Compound, Space group, System, Theory, Lowest ω_opt(Γ) (< 0 if imaginary) [cm⁻¹], "Relative permittivity ε_r (electronic contribution, averaged over directions)", Directionally averaged long-wavelength refractive index
Na₂Pb₂S₃, No. 12, -0.75% [001] uniaxial strain, r²SCAN, 26.79, 5.926, 2.434